Formula; Symmetry; Theory; Magnetic moment per atom [μ_B/atom]
ThRh2Si; Cmcm; DFT (r2SCAN); 0.00
Li3Pd4In4; P3m1; r2SCAN+rVV10; 0.00